Calculated properties

* Si0.5Ge0.5(100) slab with one Si-bound OH and one Ge-bound H per dimer, alternating between the two sides of the row, Mo atom (in Cl2HMoO2; bonded to 2 O, H and 2 Cl, and to Ge of the surface) of reacted MoO2Cl2 (split into Cl2MoO (on Ge and H) and O (on Ge and Si)), coverage 0.82 × 10¹⁴ cm⁻²: r2SCAN+rVV10 (remark: one random arrangement of the alloy; other products may be lower) vertical position with respect to the top non-H surface atom prior to adsorption 0.4 Å
* dried a-SiO2 slab with a free OH coverage of 1.4 nm⁻² and strained Si exposed at the surface, C atom (in C5HF6O2; bonded to 3 F and C; C-F 1.33 to 1.35 Å, C-C 1.55 Å) of reacted hexafluoroacetylacetone (enol) (split into C5HF6O2 (on Si) and H (on O)), coverage 0.69 × 10¹⁴ cm⁻²: r2SCAN+rVV10 (remark: one small patch, and a learned potential made the glass; the surface is metastable, as it has a lower form; other products may be lower) vertical position with respect to the top non-H surface atom prior to adsorption 2.1 Å